[DFT (r2SCAN)] RbFeSiO4 [P6_3], start: r²SCAN: E_g (r2SCAN starting point of G0W0) = 2.77 eV
[derived from DFT (r2SCAN)] RbTlI2Br2 [Pnma]: E_g (r2SCAN starting point of G0W0) = 1.95 eV
[derived from DFT (r2SCAN)] Na2Se2O7 [Fdd2]: E_g (r2SCAN starting point of G0W0) = 4.11 eV
[derived from DFT (r2SCAN)] KLi3Ti2F12 [P312], start: r²SCAN: E_g (r2SCAN starting point of G0W0) = 4.64 eV
[derived from DFT (r2SCAN)] CsRbSc6In6(NO2)2F40 [Pm]: E_g (r2SCAN starting point of G0W0) = 3.33 eV
[derived from DFT (r2SCAN)] P3NO9 [Cc]: E_g (r2SCAN starting point of G0W0) = 2.74 eV